| formula | space group | functional | lowest optical phonon at the zone centre (negative if imaginary) [cm⁻¹] |
|---|---|---|---|
| WSn2 | Fddd | SevenNet-0 (machine-learned potential) | 29.82 |
| Ag2AuAl | P4/mmm | AM05 | 93.22 |
| Ca₂InBi₅ | I4/mmm, No. 139 | vdW-DF2 | 28.32 |
| NbMoRuCo₃ | R3m, No. 160 | PET-OMat-S (machine-learned potential) | -67.39 |
| WCo₃Si₅ | I4̄m2, No. 119 | DFT (PBEsol) | 131.5 |
| Nb₈Au | I4/mmm, No. 139 | PET-OMAD-S (machine-learned potential) | 81.87 |
| CoPt₅ | Amm2, No. 38 | PET-OMat-S (machine-learned potential) | 51.67 |
| ordered BaMg₀.₅Cd₀.₅As₂ | I4̄m2, No. 119 | PET-MAD-S 1.6 (machine-learned potential) | -227.0 |